## film of cubic Cu(100) on tetragonal ZrS(001)
r²SCAN+rVV10 results
ideal work of separation: 1.48 J m-2
shortest nearest-neighbor distance across the interface: 2.49 Å
contact potential difference (CPD): 1.35 eV

## film of tetragonal BaHI(001) on cubic GaAs(110)
r²SCAN+rVV10 results
ideal work of separation: 0.168 J m-2
shortest nearest-neighbor distance across the interface: 3.69 Å
interface dipole potential step ΔV: -0.145 eV

## film of hexagonal Mg(10-10) on hexagonal ZnO(10-10)
r²SCAN+rVV10 results
remark: this method failed a lab check: work of separation
ideal work of separation: 2.08 J m-2

## film of rhombohedral ScCl3(0001) on hexagonal ZnO(0001)A
r²SCAN+rVV10 results
ideal work of separation: 1.22 J m-2
shortest nearest-neighbor distance across the interface: 1.96 Å
interface dipole potential step ΔV: 1.07 eV